Computed values

Calculations on benzenethiol adsorbed on amorphous SiO2 with 4.1 OH per nm² (1.45 nm² cell) with ωB97M-V//r2SCAN+rVV10 (remark: not checked against measurements; one patch of a glass that a learned potential made; the slab has a lower form) yield an energy of molecular adsorption, with negative values meaning bound of -0.98 eV.